Simulation summary

InMe3 adsorbed on bare β-Mo2N(001), adsorbed as the whole molecule, 0.69 per square nanometre
functional: r2SCAN+rVV10
remark: the surface is metastable, as it has a lower form; at best metastable, as a reacted form is lower in r2SCAN+rVV10
closest bonding distance of adsorbate In to surface Mo: 2.84 Å
closest bonding distance of adsorbate C to surface Mo: 2.32 Å
largest-magnitude change in In-C bond length on adsorption (signed): 0.373 Å
largest-magnitude change in C-H bond length on adsorption (signed): 0.018 Å